Calculated properties

| crystal | space group | case | functional | result |
|---|---|---|---|---|
| monoclinic Cu2Pd | C2/m | at 16 GPa | r²SCAN | unit cell dimension a 9.029 Å; b-axis length 2.673 Å; lattice parameter c 6.184 Å; crystal density 11.04 g/cm3; average nearest-neighbor distance 2.444 Å; ⟨dNN⟩ (Pd site, 12-fold coordination) 2.613 Å |
| rhombohedral Nb4TaN5 | R-3m | at 1.5 GPa | r²SCAN | unit cell dimension a 3.116 Å; lattice parameter c 38.12 Å; crystal density 9.679 g/cm3; average nearest-neighbor distance 2.192 Å; minimum first-shell coordination distance d_min of Ta 2.171 Å; maximum first-shell Ta–neighbour separation r_max 2.171 Å |